Bi2TeO6 (Cmce) (under an applied pressure of 3 GPa) was studied in DFT-PBEsol, where its mean atomic volume equals 13.1 Å^3/atom. face-centered cubic argon ((111) biaxial strain, ε_∥ = +1.6%, ε_⊥ = 0) was studied in rVV10 (remark: doubtful), where its orientationally averaged effective hole mass (harmonic average) equals 2.433 mₑ. Ta2NbWSe8 (Pmm2) (+4.5% biaxial strain in the (010) plane, other dimensions held) was studied in TM, where its electronic density of states near the Fermi level (within about 0.4 eV) equals 0.607 states/eV per atom. Al2GaSc3N6 (Cm) (+1.6% [001] uniaxial strain) was studied in DFT-PBEsol, where its CBM effective mass equals 0.74 mₑ. Within B3LYP, VCaRbI2Cl4 (C2) (in the ferromagnetic phase) is found to have a largest atomic spin magnetic moment of 1.744 Bohr magnetons. MoWNbSe6 (P3m1) was studied in rev-vdW-DF2, where its electronic density of states near the Fermi level (within about 0.2 eV) equals 0.331 states/eV per atom. Au4CuIn (F-43m) was studied in hybrid DFT (HSE06), where its electronic density of states near the Fermi level (within about 0.2 eV) equals 0.364 states/eV per atom. Hg3ZnMg2O6 (C2/m) was studied in DFT-PBEsol, where its average Zn-site bond length (6 nearest neighbors) equals 2.121 Å.